DFT results

PBE0-D3(BJ)/SMD//B3LYP-D4 predicts that the etch reaction of SiH2(OH)-SiH3 with NH4⁺/F⁻ (silicon cluster model, Si-Si bond breaking, aqueous) (extra explicit H2O: 3, etchant: 1 mol/L, preassociated, mechanism: associative) (remark: this method missed its lab check; the change with temperature is unreliable) has a log10 of the reaction rate per bond in 1/s from the Eyring equation at 80 °C with the preassociated etchant complex at 1 M of 2.6.
LC-ωPBE-D3(BJ)/SMD//B3LYP-D4 gives the cleavage of the Ga–N bond by HCl in water for the GaCl2(H2O)-NH2 cluster model of GaN (3 extra explicit H2O, [preassociated etchant] = 1 M, via initial coordination of the entering group to the metal) (remark: this method missed its lab check; the change with temperature is unreliable; the metal has fewer neighbors than in many solids, so may react far more easily than its film; the metal may hold too few waters; ωB97M-V's barriers on metals are below measured ones) a log10 of the reaction rate per bond in 1/s from the Eyring equation at 80 °C with the preassociated etchant complex at 1 M of 6.0.
LC-ωPBE-D3(BJ)/SMD//B3LYP-D4 predicts that Si-Cl bond scission by HF in the halogen-etched Si model cluster Si(SiH3)3-Cl in water (2 additional explicit water molecules, 1 M etchant, associative mechanism) (remark: this method missed its lab check; the change with temperature is unreliable) has a log10 of the Eyring rate constant per bond (s⁻¹) at 80 °C and 1 M etchant of 1.1.
LC-ωPBE-D3(BJ)/SMD//B3LYP-D4 predicts that acidic hydrolytic cleavage of the Ge-Ge linkage in the Ge cluster model Ge(OH)3-GeH3 with aqueous H3O⁺ (3 additional explicit water molecules, 1 M etchant, associative mechanism) (remark: this method missed its lab check; the change with temperature is unreliable; probably too high, as the hydronium must stay beside the bond; ωB97M-V's barriers for Ge and SiGe are far above those from measured etch rates) has a log10 of the Eyring rate constant per bond (s⁻¹) at 80 °C and 1 M etchant of -22.0 and a log10 of the Eyring rate constant per bond (s⁻¹) at 160 °C and 1 M etchant of -17.7.
r²SCAN-D4/SMD//B3LYP-D4 gives Si–Si bond rupture in aqueous medium with HF as the etching species (silicon represented by the cluster SiH(SiH3)2–SiH3) (no further explicit waters, etchant at 1 mol/L, direct path with no adduct) (remark: this method missed its lab check; the change with temperature is unreliable) a log10 of the Eyring rate constant per bond (s⁻¹) at 80 °C and 1 M etchant of -14.1.
ωB97M-V/C-PCM//B3LYP-D4 gives the breaking of the Sc-N bond in a cluster model of ScN, ScF2(H2O)-NHSc(OH)2(H2O), on reaction with OH⁻ in the aqueous phase (with 3 extra water molecules treated explicitly, 1 mol L⁻¹ etchant, via hydrolysis) (remark: this method missed its lab check; the change with temperature is unreliable; the metal has fewer neighbors than in many solids, so may react far more easily than its film; the metal may hold too few waters; ωB97M-V's barriers on metals are below measured ones; forms with a further bridge, which can be much lower, were left out) a log10 of the Eyring rate constant per bond (s⁻¹) at 80 °C and 1 M etchant of 5.6.
PBE0-D3(BJ)/SMD//B3LYP-D4 gives aqueous-phase scission of the Si-N linkage of the cluster Si(NHSiH3)2(OH)-NHSiH3 (model for Si3N4) by HO2⁻, keeping the anion's O-O bond unbroken (3 additional explicit water molecules, 1 M etchant, associative mechanism) (remark: this method missed its lab check; the change with temperature is unreliable; ωB97M-V's Si-N barriers are far below those from measured etch rates) a log10 of the Eyring rate constant per bond (s⁻¹) at 80 °C and 1 M etchant of 4.0.
PBE0-D3(BJ)/SMD//B3LYP-D4 predicts that the aqueous oxidation of the Si-Si bond of SiH3-SiH3 (a cluster model of silicon) by H2O2 (2 further explicit waters, etchant at 1 mol/L, multistep oxidation) (remark: this method missed its lab check; the change with temperature is unreliable) has a log10 of the Eyring rate constant per bond (s⁻¹) at 80 °C and 1 M etchant of -6.2.